{"compound": "polar o-HfO₂ co-doped on the cation sublattice with Lu (12.5%) and Nb (12.5%)", "system": "stress-free, one quasi-random Hf24Lu4Nb4O64 cell, uniform polarization reversal with oxygen crossing the cation planes, through Pbcm", "method": "r2SCAN+rVV10", "remark": "this method missed its lab check; real films switch at far lower fields", "intrinsic coercive field from the maximum slope of the switching path, forward [MV/cm]": 16.8, "ideal coercive field from the steepest point of the switching energy profile, backward [MV/cm]": 17.2}
{"compound": "Mg and Hf co-doped wurtzite AlN (4.17% and 4.17% of cation sites, respectively)", "system": "stress-free, one quasi-random Al44Mg2Hf2N48 cell, uniform polarization reversal through the layered hexagonal structure", "method": "PBEsol", "remark": "the same calculation in r2SCAN+rVV10 missed its lab check; real films switch at far lower fields", "intrinsic coercive field from the maximum slope of the switching path, forward [MV/cm]": 22.9, "ideal coercive field from the steepest point of the switching energy profile, backward [MV/cm]": 22.5}